Computed values

1. B20 PtAl: r2SCAN+rVV10 near-Fermi-level density of states (DOS, window half-width ≈ 0.2 eV) 0.196 states/eV per atom
2. TaSiC2 (Cm), (010) surface, 4.9 Å film: r2SCAN+SOC workfunction 4.50 eV
3. KNbO3 (P4mm, #99): LDA calculated largest Eg near the Fermi energy 1.534 eV, calculated energy gap between occupied and unoccupied states 1.534 eV
4. Ti2FeCoSb2 (I-42d, #122), neutral Sb vacancy, 24-atom cell, chemical potentials of the pure elements: r2SCAN (remark: doubtful) energy of formation 4.93 eV
5. TlSbO4 (Cmmm, #65), (010)-oriented surface, film 10.8 angstroms in thickness: WC (remark: doubtful: it includes the strain energy of another functional's geometry) surface formation energy 0.38 J/m^2
6. CsRbH2BrCl3 (C2): PBEsol static dielectric constant ε0 7.7
7. Ta3Mo2 (R-3m, #166), Ti incorporated on the Ta sublattice (next to 7 Mo and 7 Ta), 1 out of 21: PBEsol near-Fermi-level density of states (DOS, window half-width ≈ 0.4 eV) 0.785 states/eV per atom
8. NbSi4C5 (P3m1, #156), neutral interstitial Li, calculated in a cell of 70 atoms: MS1 near-Fermi-level density of states (DOS, window half-width ≈ 0.4 eV) 0.181 states/eV per atom